When tetragonal AlRu4Nb3 (P4/mmm) is calculated with r2SCAN, the average interband dielectric loss factor ε″ over the 800–2500 nm band is 38. We ran r2SCAN+rVV10 on orthorhombic Sn3SeS3 (Cmcm) and found that its average interband dielectric loss factor ε″ over the 800–2500 nm band is 9.9.